Calculated properties

gallium(III) nitride, [1-100] axis strained uniaxially by -1.2%
functional: r2SCAN
lattice parameter a: 3.164 Å
lattice constant c: 5.203 Å
ρ_calc: 6.117 g/cm3
average nearest-neighbor distance: 1.942 Å
shortest N–X distance (X in the first shell): 1.942 Å
maximum distance from N to its first-shell neighbors: 1.955 Å
expt.: unstrained GaN (P63mc): a = 3.18, c = 5.17 Å, density 6.1 g/cm³ (298 K)

MgAgSe2O6 (C2/m, no. 12)
functional: r2SCAN
lattice parameter a: 8.338 Å
cell parameter along the b axis: 5.442 Å
lattice constant c: 6.479 Å
ρ_calc: 4.374 g/cm3
average nearest-neighbor distance: 1.768 Å
β (conventional cell): 94.12 deg